DFT results

With r2SCAN+rVV10, we obtain for a neutral vacancy on the N sublattice (next to 4 Ti and 2 Zr) in ordered Hf₀.₂₅Zr₀.₇₅TiN (Pm, monoclinic) (24-atom cell, μi = μi(pure element)) a ΔEf of 4.7 eV.

Calculations on a neutral interstitial C atom in SrRhNiGa₂ (I4̄m2, tetragonal) (25-atom host supercell) with DFT-PBEsol yield a near-Fermi-level density of states (DOS, window half-width ≈ 0.4 eV) of 0.466 states/eV per atom.

With hybrid DFT (HSE06), we obtain for Cr replacing Mg (site 1 of 2) in Mg₃V₂O₈ (Cmce, orthorhombic) (substituted fraction x = 1/6) (remark: doubtful: differences from other cells or methods may come from unequal k-meshes, smearings or other settings) a largest single-site spin moment (m_max) of 2.789 Bohr magnetons.

With r2SCAN+SOC, we obtain for In replacing Sb in Ba₆PtSb₂ (P31m, trigonal) (substituted fraction x = 1/6) a near-Fermi-level density of states (DOS, window half-width ≈ 0.4 eV) of 0.801 states/eV per atom.